Simulation summary

Q: What does DFT-HSE06 give for a Cd dopant on a Si site in Si2CN4 (silicon carbodiimide nitride) in No. 41?
A: The distance from the Cd atom to its nearest neighbour, N (charge +2) is 2.11 Å, the displacement of the Cd atom from the lattice site (charge +2) is 1.13 Å, the distance from the Cd atom to its nearest neighbour, N (charge -1) is 2.09 Å, the displacement of the Cd atom from the lattice site (charge -1) is 0.66 Å, the distance from the Cd atom to its nearest neighbour, N (charge -2) is 2.10 Å and the displacement of the Cd atom from the lattice site (charge -2) is 0.50 Å.